First-principles data

## non-crystalline Al<sub>2</sub>O<sub>3</sub> layer over a non-crystalline InGaZnO<sub>4</sub> underlayer, In atom (bonded to 4 O at 2.02 to 2.14 Å; 3.1 Å from the defect's centre; 0.7 Å into the amorphous InGaZnO4 from the interface) at an O vacancy with added N (charge +3; spin moment 2 μB; 2.7 Å into the amorphous InGaZnO4 from the interface) in a stack
HSE06 ΔSCF results
remark: atoms' shifts narrowly missed their lab check; one small model of the interface; the mean of any spin-split line; includes a wider rearrangement of the stack; atoms move off their sites
ΔE<sub>B</sub>(In 3d) relative to the same atom in the defect-free system: 0.87 eV